Simulation summary

[r²SCAN] ZrNiSn half-Heusler: modulus of rigidity (G) = 81 GPa, E-modulus = 202 GPa [experiment: shear modulus = 75.1 GPa (half-Heusler, isotropic polycrystal, printed as c44, RUS), Young's modulus = 241.1 GPa (half-Heusler, polycrystal, hot-pressed, nanoindentation)]